Simulation summary

Au6Pt3Co7Mg3Ag7O26 (space group R3, no. 146), temperature: 300, grain: 50
functional: Boltzmann equation in PET-MAD, on a structure that the potential relaxed and DFT didn't
share of the heat-carrying phonons' scattering that is by four-phonon collisions at 300 K by the Boltzmann equation in a learned potential: 8.8 %
free path beyond which half of the heat is carried at 300 K by the Boltzmann equation in a learned potential: 107.2 nm
lattice thermal conductivity along a at 300 K by the Boltzmann equation in a learned potential: 9.62 W/(m K)
lattice thermal conductivity along b at 300 K by the Boltzmann equation in a learned potential: 9.62 W/(m K)
lattice thermal conductivity along c at 300 K by the Boltzmann equation in a learned potential: 13.10 W/(m K)
mean lattice thermal conductivity in grains of 50 nm at 300 K by the Boltzmann equation in a learned potential: 4.18 W/(m K)